Computed values

| Crystal | Symmetry | Case | Method | Remark | Result |
|---|---|---|---|---|---|
| one excess Ni atom in amorphous carbon hydrogenated to 36 at.% H | - | charge -1, mean over cells' lowest sites | r2SCAN | the glass is a bond-switching model | q_Bader(Ni) 0.37 e; total spin moment of the cell 1 μB |
| Mo3Al | Pm-3n | Ni on Mo's site | r2SCAN | - | Ni Bader charge -0.64 e; μ(Ni) 0 μB; trace of the relaxation volume tensor -3.0 Å^3; shortest nickel-molybdenum distance 2.49 angstrom; shortest nickel-aluminum distance 2.70 angstrom |
| ScAl intermetallic | Pm3̄m | Ni substituting for Al (Ni_Al) | r2SCAN | - | Ni Bader charge -1.50 e; μ(Ni) 0.83 μB; trace of the relaxation volume tensor -5.5 Å^3; shortest nickel-scandium distance 2.84 angstrom; shortest nickel-aluminum distance 3.38 angstrom |
| niobium boride NbB₂ | P6/mmm | Ni substituting for B (Ni_B) | r2SCAN | - | Ni Bader charge -0.85 e; μ(Ni) 0 μB; trace of the relaxation volume tensor 6.6 Å^3; shortest nickel-boron distance 1.91 angstrom |
| an extra Ni atom in organosilicate glass (SiCOH) with one methyl group to three Si | - | charge 0, mean over cells' lowest sites | r2SCAN | the glass is a bond-switching model | q_Bader(Ni) -0.06 e; total spin moment of the cell 0.0 μB |
| tungsten nitride W₂N | I4₁/amd | interstitial Ni diffusion | r2SCAN | - | Q_Bader(Ni), lowest-energy state -0.88 e; magnetic moment of the nickel atom in the minimum-energy configuration 0 μB; relaxation volume Ω_rel of the lowest-energy state 15.3 Å^3; shortest Ni-W distance in the lowest-energy state 2.21 angstrom |
| an extra Ni atom in borosilicate glass with four B to 15 Si | - | charge +1, mean over cells | r2SCAN | the glass is a bond-switching model | Q_Bader(Ni) at the initial minimum of the migration path 0.76 e; net magnetic moment (spin) before the hop 1 μB; first-neighbor distance of Ni at the starting point of the migration path 2.03 angstrom; glass strain energy at the initial minimum of the migration path 0.59 eV |
| bare NiSi(010), in the setting Pnma, whose b is the shortest axis | - | surface Ni atom (bonded to 4 Si, and to F of the adsorbate; 0.1 Å above the adsorbate-free surface's top heavy atom) beside intact adsorbed SF4, coverage 0.89 per nm² | r²SCAN on r²SCAN+rVV10 geometries | the thin slab distorts; the surface is metastable, as it has a lower form; at best metastable, as a reacted form is lower | ground-state Bader charge of Ni -0.30 e; net Bader charge of the core-ionized nickel atom, core-hole charge included 0.07 e |
| an extra Ni atom in amorphous ZrO2 | - | charge +2, mean over cells' lowest sites | r2SCAN | a learned potential made the glass | q_Bader(Ni) 1.26 e; total spin moment of the cell 2 μB |
| an extra Ni atom in phosphosilicate glass with one P to eight Si | - | charge +1, mean over cells' lowest sites | r2SCAN | the glass is a bond-switching model | q_Bader(Ni) 0.78 e; total spin moment of the cell 1 μB |